Computed values

Ti2AlN(0001) on cubic LaAlO3(110) by r2SCAN+rVV10 (remark: this method failed a lab check: work of separation) => W_sep 2.62 J/m²
SiO2(001) (P41212) on ThSiO4(110) by r2SCAN+rVV10 => W_sep 2.15 J/m², shortest interatomic distance across the interface 1.65 Å, dipole-induced potential shift at the interface 3.37 eV
Ta3Al2C(100) on PaN(100) by r2SCAN+rVV10 => W_sep 3.11 J/m², shortest interatomic distance across the interface 2.18 Å, work function of Ta3Al2C minus that of PaN 1.61 eV
P4/mbm Hf3Si2(100) on Fddd Sc2Se3(001) by r2SCAN+rVV10 (remark: this method failed a lab check: work of separation) => W_sep 1.53 J/m²
corundum-structured Ga2O3(0001)–In(101) interface by r2SCAN+rVV10 (remark: this method failed a lab check: a work of adhesion's change between two substrates) => W_sep 0.94 J/m², interfacial work of adhesion (bounded above by 2γ of the metal) 0.94 J/m², Young–Dupré contact angle 34 deg
AlAs(111)A on AlP(111)B, lattice match 3 by r2SCAN+rVV10 => W_sep 2.97 J/m², shortest interatomic distance across the interface 2.37 Å, dipole-induced energy shift at the interface -0.52 eV
hexagonal CdS(11-20) on Cu2ZnSiTe4(110) by r2SCAN+rVV10 => W_sep 0.43 J/m², shortest interatomic distance across the interface 2.19 Å, dipole-induced potential shift at the interface 0.25 eV
InN(10-10) on ZnGeN2(010) by r2SCAN+rVV10 => W_sep 2.06 J/m², shortest interatomic distance across the interface 1.92 Å, dipole-induced potential shift at the interface -0.68 eV